DFT results

DD-RSH-CAM predicts that Cd at the Ta position in orthorhombic Ta3N5 (Wyckoff position 8f, coordinated by 6 N at 2.09 Å on average) (remark: this charge state isn't settled) has a Cd–N nearest-neighbour bond length for charge +3 of 2.11 Å, a displacement of Cd from the lattice site in charge state +3 of 0.16 Å, a Cd–N nearest-neighbour bond length for charge +1 of 2.07 Å, a displacement of Cd from the lattice site in charge state +1 of 0.06 Å, a Cd–N nearest-neighbour bond length for charge 0 of 2.07 Å and a displacement of Cd from the lattice site in charge state 0 of 0.05 Å.